Task: estimate the LC-ωPBE-D3(BJ)/SMD//B3LYP-D4 with no outer waters result for the solution equilibrium Cl^- + [Au(H2O)4]^3+ <=> [AuCl(H2O)3]^2+ + H2O with water as the solvent (remark: the same calculation in ωB97M-V/SMD missed its lab check; the method's mean absolute error on like measurements is 8.8 log units).
Answer: base-10 logarithm of the binding constant K at 25 °C 27.3